Computed values

In7Sn3Bi2 (#10) | r2SCAN | average partial charge on indium by Bader partitioning 0.06 e | average partial charge on tin by Bader partitioning -0.05 e | average partial charge on bismuth by Bader partitioning -0.13 e